r2SCAN run on AgScSnS3 [Pnma] finished: E_above_hull = 70 meV per atom, atomization energy per atom = 4.22 eV atom⁻¹, mass density = 4.56 g/cm^3, spin-orbit-corrected formation energy per atom = -1.050 eV atom⁻¹
r²SCAN+U run on Bi2CoSnO6 [P21/c] finished: Sn 5s orbital occupancy per atom = 0.6, Sn 5s-band center vs. VBM (occupied states) = -7.02 eV, Sn 5p orbital occupancy per atom = 0.9, Sn 5p-band center vs. VBM (occupied states) = -4.64 eV, O 2p orbital occupancy per atom = 5.1, O 2p-band center vs. VBM (occupied states) = -2.92 eV
r2SCAN run on AgAuSn6 [R-3] finished: imaginary dielectric function ε2 (interband only) at 0.5 eV = 168, imaginary dielectric function ε2 (interband only) at 0.75 eV = 118, imaginary dielectric function ε2 (interband only) at 1 eV = 70, imaginary dielectric function ε2 (interband only) at 1.25 eV = 51, imaginary dielectric function ε2 (interband only) at 1.5 eV = 38, imaginary dielectric function ε2 (interband only) at 2 eV = 21
r2SCAN run on tetragonal barium aluminum germanide BaAl₂Ge₂ [#139] finished: product of resistivity and electron mean free path along the least favourable axis = 61.5 ×10⁻¹⁶ Ω m²